- HgZn3SSe3 [P1], neutral Se interstitial, 32-atom cell, from the pure elements: r2SCAN+SOC (remark: doubtful: it includes the strain energy of another functional's geometry) formation energy 1.9 eV
- Cd2 S3 Se1 Zn2 [#42], arsenic dopant on a sulfur site (site 2 of 2), site fraction 1/12: r2SCANh calculated gap between filled and empty levels 0.923 eV, net spin moment of the cell 1 μB, largest spin moment on one atom 0.343 μB
- Pt1 Te2 Ti6 [#189]: optB88-vdW density of states within about 0.4 eV of the Fermi level 0.858 states/eV per atom
- wurtzite-stannite MgCu2SiS4, tungsten dopant on a copper site, site fraction 1/8: mBEEF net spin moment of the cell 1 μB, largest spin moment on one atom 0.637 μB